Computed values

Within r²SCAN+U, the (10-10) PrCrTeO6 surface [P-31c] (outermost layer Cr (out of CrTe), subsurface a half-occupied layer of O, a half-occupied layer of O, Te (out of CrTe) and Pr2O4, from the bulk band edges) (remark: 4f levels left out) is found to have an electron affinity of 2.69 eV.
Within r²SCAN, the (01-12) surface of SrTi(BO3)2 [R-3] (ending in half a plane of O over B, O, half a plane of O and SrTi, from the bulk band edges) is found to have an electron affinity of 4.04 eV.
the (100) laurionite-type Ba(OH)I surface (outermost layer I, subsurface O, from the bulk band edges) was studied in HSE, where its electron affinity equals 2.01 eV.
the (010) double perovskite Sr2CaTeO6 surface (outermost layer O, subsurface O and SrO, from the bulk band edges) was studied in r²SCAN, where its electron affinity equals 2.13 eV.
Within HSE, the (0001) SrIrTeO6 surface [P312] (outermost layer a half-occupied layer of Sr, subsurface 3 O, from the bulk band edges) is found to have an electron affinity of 2.08 eV.
Within r²SCAN+U+rVV10, the (10-10) surface of CsNiCl3 [P63/mmc] (ending in Cs over Cl, from the bulk band edges) is found to have an electron affinity of 2.72 eV.
The (010) surface of ScWO4 [Cmmm] (ending in O over ScWO2, from the bulk band edges) was studied in r²SCAN+U, where its electron affinity equals 4.51 eV.
Within HSE, the (100) facet of calcium zinc oxide (CaZnO2) [Pnma] (outermost layer O, subsurface CaZn, from the bulk band edges) is found to have an electron affinity of 4.16 eV.
Within HSE, the (100) facet of lanthanum nickel antimonide (LaNiSb) [F-43m] (outermost layer a half-occupied layer of Ni, subsurface LaSb, from the bulk band edges) is found to have an electron affinity of 3.03 eV.
Within HSE, the (100) BaSn(PO4)2 surface [C2/m] (outermost layer O, subsurface O, from the bulk band edges) is found to have an electron affinity of 4.01 eV.
the (100) NbS3-I surface (outermost layer S, subsurface S and Nb, from the bulk band edges) was studied in r²SCAN+rVV10, where its electron affinity equals 4.30 eV.
The (10-12) facet of calcium iron nitride (Ca6FeN5) [P63/mcm] (outermost layer Ca, subsurface N, Ca, N, Ca and N, from the bulk band edges) was studied in r²SCAN, where its electron affinity equals 1.50 eV.
The (110) surface of CuInSeS [Cc] (ending in S over In, from the bulk band edges) was studied in HSE, where its electron affinity equals 4.87 eV.
the (001) RbSb2(PO4)(SO4)2 surface [P-1] (outermost layer a half-occupied layer of O, subsurface S, 2 O, a half-occupied layer of O and Rb, from the bulk band edges) was studied in HSE, where its electron affinity equals 3.37 eV.
The (110) facet of lanthanum vanadium oxide (La3VO6) [Cmc21] (outermost layer O, subsurface La, O and V, from the bulk band edges) was studied in HSE, where its electron affinity equals 0.55 eV.
Within HSE, the (102) surface of AgCuIn2S4 [I-42m] (ending in S over AgCuIn2S2, from the bulk band edges) is found to have an electron affinity of 4.92 eV.